Task: estimate the PBEsol ΔSCF on r2SCAN+rVV10 geometries result for a surface Ti atom (bonded to 5 N, and to F of the adsorbate; level with the adsorbate-free surface's top heavy atom; one of 4 alike) beside the adsorbed product of the step MoF6 → MoF5* + F* on pristine TiN (100) facet (coverage 0.86 per nm²) (remark: its lab check passed, but had no case like this; the program warned about the relaxation's electronic state; may be in another magnetic state; the product may have lower forms; may include a change of magnetic state).
Answer: XPS chemical shift of Ti 2p3/2 from the substrate component -0.10 eV